Simulation summary

Calculations on the aqueous conversion of [HfF5(H2O)2]⁻ (pentagonal bipyramidal, singlet) to [HfF5(H2O)]⁻ (octahedral, singlet) (water in the balanced reaction taken as liquid) with r²SCAN-D4/SMD//B3LYP-D4 with no outer waters (remark: not checked against measurements) yield a standard Gibbs energy change at 25 °C of -16.8 kJ/mol. Calculations on a Cr-for-Hf substitution in tetragonal hafnium oxide with HSE06 hybrid DFT (remark: less sure for a partly filled d or f shell; the host's gap may be too narrow; this method missed its lab check) yield an E(0/−) - E_VBM of 2.17 eV, an E_CBM - E(0/−) of 4.14 eV, an E(−/2−) - E_VBM of 4.17 eV and an E_CBM - E(−/2−) of 2.15 eV. Calculations on titanium disilicide (TiSi2) in Fddd (C54 structure, axes b < a < c, in biaxial tension in (001), equal strains in the plane, free along its normal) with DFT (PBEsol) yield an in-plane Cauchy stress (σ_1 + σ_2)/2 under 12% biaxial strain of 21.0 GPa, an in-plane Cauchy stress (σ_1 + σ_2)/2 under 14% biaxial strain of 21.9 GPa, an in-plane Cauchy stress (σ_1 + σ_2)/2 under 16% biaxial strain of 22.4 GPa, an in-plane Cauchy stress (σ_1 + σ_2)/2 under 18% biaxial strain of 22.5 GPa, an in-plane Cauchy stress (σ_1 + σ_2)/2 under 20% biaxial strain of 22.4 GPa and an in-plane Cauchy stress (σ_1 + σ_2)/2 under 22% biaxial strain of 22.1 GPa. With PBE0-D3(BJ)/SMD//B3LYP-D4, we obtain for the aqueous Ga(OH)2(H2O)-OGa(OH)2(H2O) + HCl reaction (Ga–O cleavage, Ga2O3 cluster model) (with 3 extra waters treated explicitly, 1 mol L⁻¹ preassembled etchant, metal first coordinates the incoming group) (remark: this method missed its lab check; includes the metal's uptake of water; the metal may hold too few waters; forms with a further bridge, which can be much lower, were left out) a G(reactant complex) − G(separated reactants) at 25 °C of -32.3 kJ/mol, an activation free energy from the separated reactants to the first transition state (Ga–Cl bond formation) at 25 °C of -9.8 kJ/mol, a free energy at 25 °C of the intermediate with the bond unbroken and a new non-aqua ligand on the metal centre, relative to the isolated reactants of -49.4 kJ/mol, a G_rel(TS2) at 25 °C (Ga–O bond rupture, isolated reactants = 0) of -17.7 kJ/mol and a Gibbs free energy change from the separated reactants to the product complex at 25 °C of -34.7 kJ/mol.